Y impurity in TiSi2 (space group Fddd, No. 70) (rich limits set by the pure elements or spontaneous vacancies, ignoring other compounds) was studied in DFT-r2SCAN (remark: this method missed its lab check; this route is in doubt), where its equilibrium activation energy for diffusion by the Ti vacancy mechanism, relative to its most stable site (Ti-rich limit) equals 8.32 eV and its equilibrium activation energy for diffusion by the Ti vacancy mechanism, relative to its most stable site (Si-rich limit) equals 5.92 eV.